First-principles data

Task: estimate the vdW-DF-cx result for Cr3Fe3Sn2 (space group P-6m2) (+2% uniaxial strain along [0001]).
Answer: magnetization M 0.88 Bohr magnetons per atom